Ca$_{2}$MnSnSe$_{4}$ in P2/m, V$_\text{Se}^{0}$ (next to 3 Ca, 1 Mn and 2 Sn), relative to the pure elements, supercell of 32 atoms by MACE-MPA-0 (machine-learned potential) → formation energy E$_{f}$ 2.61 eV
Cu2GeSe3 in Cmc21, Cl substituting for Se (next to 3 Cu and 1 Ge), 1 in 18 by HSE06 → computed widest band gap in the vicinity of the Fermi level 0.713 eV, computed ε(lowest unoccupied) − ε(highest occupied) 0.000 eV [experimental value: undoped Cu2GeSe3 (Imm2): band gap 0.8 eV]
ordered MoVS$_{3.5}$Te$_{0.5}$ in P3m1, Vac$_\text{S}^{0}$ (site 6 of 7), 36-atom simulation cell by HSE06+D3(BJ) → density of states within about 0.4 eV of the Fermi energy 0.095 states/eV per atom, degree of spin polarisation around E$_{F}$ -4.05 %, net spin magnetisation per cell 4.335 μ_B, maximum atom-resolved spin moment 1.188 μ_B
rock-salt calcium oxide in Fm$\bar{3}$m, Bi$_\text{Ca}$, 1/16 substitution by PBEsol → substitution energy 6.34 eV
silica in Fd$\bar{3}$m by PBEsol → electron effective mass 0.59 m₀ [experimental value: SiO2 (amorphous): electron mass 0.5 m_e (film, tunnelling effective mass, thermally grown thin oxide, Fowler-Nordheim tunnelling)]
Sr$_{2}$Zn$_{3}$(110) in Cmce, d$_{slab}$ = 5.0 Å by LDA (remark: doubtful: it includes the strain energy of another functional's geometry) → surface formation energy 0.70 J m-2
ordered K$_{0.6}$Na$_{0.4}$I in Immm, Te$_\text{I}$ (next to 4 K and 2 Na), 1/15 substitution by evGW@r2SCAN → computed ε(lowest unoccupied) − ε(highest occupied) 3.437 eV
BiSb$_{3}$Te$_{6}$ in Pm by r2SCAN+D3(BJ) → average layer spacing d$_{avg}$ 10.50 angstrom
KZnP(11$\bar{2}$0) in P6$_{3}$/mmc, d$_{slab}$ = 10.1 Å by LDA → surface formation energy 0.72 J m-2
Rb4I7Cl in Amm2 by HSE06 → formation energy per atom -1.20 eV atom⁻¹
ordered Hf$_{0.75}$Ti$_{0.25}$Bi in Pmmn, V$_\text{Hf}^{0}$ (next to 5 Bi, 3 Hf and 1 Ti), relative to the pure elements, supercell of 32 atoms by optB88-vdW (remark: doubtful: it includes the strain energy of another functional's geometry) → formation energy E$_{f}$ 1.77 eV
BeCu$_{2}$SiSe$_{4}$ in Amm2 by PBEsol → density of states within about 0.4 eV of the Fermi energy 0.183 states/eV per atom